| Formula | Space group | System | experimental value | Functional | Result |
|---|---|---|---|---|---|
| Mg3B4O9 | C2/c | compare: mixture | - | LDA against the same mixture | energy above the competing phase assemblage in the local-density approximation 60 meV atom⁻¹ |
| Ho5O5Br3Cl2 | P4/nmm | - | - | r2SCAN+rVV10 | volumetric mass density 7.33 g/cm³; signed distance to the hull of all other phases (positive above) 1 meV atom⁻¹ |
| Zr2Pt2AlSb | Pmn21 | - | - | r2SCAN+D3 | E_f -1.14 eV/atom |
| RbMnF4 | R-3 | - | - | r2SCAN+U | E_f -2.92 eV/atom |
| Ba2UTiO6 | I4/mmm | - | - | r2SCAN+U | E_f -3.48 eV/atom |
| FeVSb2O8 | P2 | - | - | r2SCAN+U | cell volume per atom 10.9 Å3/atom |
| NiS2O7 | C2 | - | - | r2SCAN+U | E_f -1.42 eV/atom |
| Li5BiO4 | C2 | - | - | r2SCAN | computed energy band gap 2.82 eV |
| dipotassium molybdate (K2MoO4) | Fd-3m | - | - | HSE06 | total magnetic moment per atom 0.00 μ_B/atom |
| Np2Ni2Sn | P4/mbm | - | - | r2SCAN | volumetric mass density 11.70 g/cm³; signed distance to the hull of all other phases (positive above) -5 meV atom⁻¹; cohesive energy of the solid 4.67 eV/atom; total density of states (TDOS) at EF 0.79 per eV per atom |
| CuZnVSe4 | I-4 | - | - | r2SCAN+rVV10 | E_f -0.53 eV/atom |
| FeB-type zirconium monosilicide | - | - | density = 5.6 g/cm³ | r2SCAN | volumetric mass density 5.61 g/cm³; signed distance to the hull of all other phases (positive above) -102 meV atom⁻¹; cohesive energy of the solid 6.16 eV/atom; total density of states (TDOS) at EF 0.22 per eV per atom |
| Bi2AlSe2BrCl4 | P-1 | - | - | HSE06 | computed direct band gap 2.33 eV |
| Hf9Os8Pd2 | I4/mmm | - | - | PBE | volumetric mass density 16.88 g/cm³; signed distance to the hull of all other phases (positive above) 8 meV atom⁻¹; cohesive energy of the solid 7.64 eV/atom; total density of states (TDOS) at EF 0.20 per eV per atom |
| NaRh2GaP | I4mm | - | - | r2SCAN+rVV10 | total magnetic moment per atom 0.00 μ_B/atom |
| CoAg8O | P4/nmm | - | - | a learned potential, on a structure that the potential relaxed and DFT didn't | MLIP-relaxed volume (no DFT relaxation) 15.49 Å3/atom; formation energy from a machine-learning potential on its own relaxed structure without DFT relaxation -0.182 eV/atom; machine-learned force field energy above the hull of competing phases (MLFF-optimised geometry, not optimised by DFT) 64 meV atom⁻¹ |